RPBE on rescaled r2SCAN geometries gives a free-standing [111] nanowire (d = 0.81 nm) of Ir in Fm-3m (24 atoms in one repeat length) (remark: functionals differ widely on its moments) a Σμ_i over all atoms in the 24-atom cell of 0.05 μ_B.